r²SCAN+rVV10 gives S at the Se position (4-fold site) in Co$_4$GaSe$_8$ in I$\bar{4}$m2 (1 of 16 replaced) a density of states within about 0.4 eV of the Fermi level of 0.499 states/eV per atom.

OFR2 predicts that CoPd8 in I4/mmm has a density of states within about 0.4 eV of the Fermi level of 1.208 states/eV per atom, a spin polarisation near the Fermi level of -24.38 % and a largest spin moment on one atom of 2.199 μB.

LDA gives a neutral Al-site vacancy in TaCuAl$_2$ in P4/mmm (32-atom simulation cell) a density of states within about 0.4 eV of the Fermi level of 0.337 states/eV per atom.

HISS predicts that Ir at the Rh position in SrRhZnIn in R3m (1 of 8 replaced) has a density of states within about 0.4 eV of the Fermi level of 0.434 states/eV per atom.

HSE gives TiCoPtAl in I$\bar{4}$m2 (remark: doubtful: the average over energy may be far from the value at the Fermi level itself, and can even change the other way) a density of states within about 0.4 eV of the Fermi level of 0.129 states/eV per atom.

MGGAC gives Te substituting for Bi in CuZnBi in F-43m (25% Te) (remark: doubtful) a density of states within about 0.4 eV of the Fermi level of 0.256 states/eV per atom.

mBEEF predicts that Y2V2O7 in Fd-3m has a density of states within about 0.4 eV of the Fermi level of 0.214 states/eV per atom, a spin polarisation near the Fermi level of 99.99 % and a largest spin moment on one atom of 1.071 μB.

HSE gives Ga substituting for In in In in I4/mmm (1 in 32) a density of states within about 0.4 eV of the Fermi level of 0.376 states/eV per atom.

r²SCAN gives Y$_2$Cr$_2$CSi$_2$ in C2/m a density of states within about 0.4 eV of the Fermi level of 0.456 states/eV per atom.

LDA predicts that Zn substituting for In in InSn in Pmmn (25% Zn) has a density of states within about 0.4 eV of the Fermi level of 0.467 states/eV per atom.

HSE12 predicts that Co4Ag5Cu3 in P3m1 (remark: doubtful: the cell isn't fully relaxed) has a density of states within about 0.4 eV of the Fermi level of 0.245 states/eV per atom, a spin polarisation near the Fermi level of -9.97 % and a largest spin moment on one atom of 2.424 μB.

HISS gives a neutral Co-site vacancy (site 1 of 2) in Fe$_3$Co$_4$ in R$\bar{3}$m (28-atom simulation cell) a density of states within about 0.4 eV of the Fermi level of 0.170 states/eV per atom, a spin polarisation near the Fermi level of 3.01 %, a net spin moment of the cell of 62.81 μB and a largest spin moment on one atom of 3.316 μB.

r²SCAN+D3(BJ) gives a neutral Ag-on-Sn antisite (site 5 of 5) in Au4AgCu2Sn5 in P3m1 (36-atom cell) a density of states within about 0.4 eV of the Fermi level of 0.348 states/eV per atom.

r²SCAN predicts that a neutral Mg-site vacancy (11-fold site) in BaMg$_6$Zn$_4$ in P$\bar{6}$m2 (33-atom simulation cell) has a density of states within about 0.4 eV of the Fermi level of 0.421 states/eV per atom.

rMS-RPBEl gives Bi at the Ta position (site 4 of 4) in a sheet of Ta$_4$WSe$_{10}$ (1 of 8 replaced) a density of states within about 0.4 eV of the Fermi level of 0.435 states/eV per atom.

TM gives Co at the Ni position in YNiSi in I4$_1$md (1 of 10 replaced) a density of states within about 0.4 eV of the Fermi level of 0.739 states/eV per atom.